{"formula": "trigonal LiNbPt2S6", "sg": "P3m1, #156", "xc": "r2SCAN+rVV10", "ΔH_f [eV atom⁻¹]": -0.80}
{"formula": "hexagonal tungsten monocarbide", "xc": "r2SCAN", "ΔH_f [eV atom⁻¹]": -0.17, "observed": "formation enthalpy -38.1 kJ/mol (hexagonal, 298 K, error above 10%)"}
{"formula": "orthorhombic FeNa2S2", "sg": "Ibam, #72", "xc": "PBE", "ΔH_f [eV atom⁻¹]": -0.83}
{"formula": "monoclinic As6Mg4Mn5O24", "sg": "P21/c, #14", "xc": "r2SCAN+U", "ΔH_f [eV atom⁻¹]": -2.04}